Simulation summary

At the transition-state theory on rev-vdW-DF2//r2SCAN+rVV10 (no better than guessing on published processes) level, the initial uptake of MoCl5 with no inhibitor on disordered RuO2 layer on Ru(0001), with 3.8 OH per nm² (a model of ruthenium's native oxide) versus amorphous SiO2 with 4.1 OH per nm² (precursor at 10 Pa) (remark: this method missed its lab check on sticking probabilities; first steps on ideal surfaces, not a film's selectivity; one patch of a glass that a learned potential made; the slab has a lower form; this approach missed its lab check on selectivity; uptake on SiO2 may be too low; uptake on oxidised Ru may be too high) shows a log₁₀ of the uptake-rate ratio of oxidized Ru to SiO₂ at 250 °C of 2.0.